formula; system; theory; remark; result
a-InGaZnO (In:Ga:Zn = 10:1:1) with one O atom replaced by F; oxygen position formerly bound to one zinc atom at 2.09 Å and three indium atoms at 2.08, 2.11 and 2.52 Å; HSE06 (relaxed in HSE06); "a learned potential made the glass; not checked against measurements; one site in one model; may include the glass's own relaxation; the ion has left its site, so it's more like an interstitial near a neutral vacancy"; (+/-) charge transition level below the CBM -0.98 eV
self-trapped holes (a peroxide at charge +2) in amorphous In-Zn oxide (In:Zn = 1:2); on atoms within a few Å of an O site at the top of the valence band, originally bonded to Zn at 1.99 Å, In at 2.12 Å, In at 2.41 Å, Zn at 2.49 Å; DD-PBE0; "a learned potential made the glass; not checked against measurements, and a related check on crystals missed; a single hole may be bound too weakly; one site in one model; includes a lasting rearrangement of the glass; a lower form of another sort isn't counted"; "(2+/+) charge transition level below the CBM 1.12 eV; (+/0) charge transition level below the CBM 2.05 eV; (2+/+) charge transition level above the VBM 1.51 eV; (+/0) charge transition level above the VBM 0.58 eV"
interstitial O in amorphous In-Ga oxide (In:Ga = 1:5); at a site where it rests at charge 0 as a peroxide ion, with O bonded to Ga at 1.91 Å, Ga at 2.07 Å, and O bonded to Ga at 1.98 Å, Ga at 2.29 Å; DD-PBE0; "a learned potential made the glass; not checked against measurements, and a related check on crystals missed; one site in one model"; "(0/2-) charge transition level below the CBM 1.63 eV; (0/2-) charge transition level above the VBM 2.75 eV"
N on O's site in amorphous InGaZnO4 (cooled at 270 K/ps); at an O site originally bonded to Zn at 1.93 Å, In at 2.06 Å, In at 2.13 Å; DD-PBE0; "a learned potential made the glass; not checked against measurements, and a related check on crystals missed; a single hole may be bound too weakly; one site in one model; includes a lasting rearrangement of the glass"; "(+/0) charge transition level below the CBM 1.38 eV; (+/0) charge transition level above the VBM 2.04 eV"
Cl on O's site in amorphous In-Ga-Zn oxide (In:Ga:Zn = 2:3:1); at an O site originally bonded to Ga at 1.86 Å, Zn at 2.05 Å, In at 2.10 Å, In at 2.30 Å; HISS; "a learned potential made the glass; not checked against measurements; one site in one model; the ion has left its site, so it's more like an interstitial near a neutral vacancy"; (+/-) charge transition level below the CBM -0.26 eV
a-InGaZnO (In:Ga:Zn = 2:1:2) with one O atom replaced by N; where the host O had one 1.82 Å bond to Ga and three bonds to In of 2.17, 2.27 and 2.31 Å; HSE06; "a learned potential made the glass; not checked against measurements, and a related check on crystals missed; a single hole may be bound too weakly; one site in one model"; "(+/0) charge transition level below the CBM 0.94 eV; (0/-) charge transition level below the CBM 1.32 eV; (+/0) charge transition level above the VBM 1.38 eV; (0/-) charge transition level above the VBM 0.99 eV"
Sb_N defect in a freestanding h-BN monolayer; -; dielectric-dependent range-separated hybrid r2SCAN; "the conduction band edge is a weakly bound state; such values missed their lab check"; "(+/0) charge transition level below the CBM 6.53 eV; (0/-) charge transition level below the CBM 0.94 eV"
interstitial O in amorphous In2O3; at a site where it rests at charge 0 as a peroxide ion, with O bonded to In at 2.18 Å, In at 2.49 Å, In at 2.54 Å, and O bonded to In at 2.11 Å, In at 2.36 Å, In at 2.45 Å; DD-PBE0; "a learned potential made the glass; not checked against measurements, and a related check on crystals missed; one site in one model"; "(0/2-) charge transition level below the CBM 1.24 eV; (0/2-) charge transition level above the VBM 1.26 eV"